First-principles data

Task: estimate the r2SCAN result for Ca4SnAs4 [P-43n].
Answer: magnetic moment per atom 0.00 μB/atom